Computed values

According to DFT (LDA), Fe_In (4-fold site) in In3S4 (I4_1/amd) (on 1 of 12 sublattice sites) (remark: doubtful: it includes the strain energy of another functional's geometry) has a ΔE_sub of 0.2 eV.
At the BEEF-vdW level, O_As (site 3 of 3) in InGa5PAs5 (P2) (on 1 of 10 sublattice sites) (remark: doubtful: it includes the strain energy of another functional's geometry) shows a ΔE_sub of -0.7 eV.
At the MEAM (force field) level, a Ti2Al(10-10) slab (P6_3/mmc) (11.7 Å slab) shows a surface energy σ of 1.8 J/m^2.
According to r2SCAN+SOC, Au_Ta (site 1 of 3) in pentatantalum trisilicide (Fmmm) (on 1 of 20 sublattice sites) has a ΔE_sub of 2.5 eV.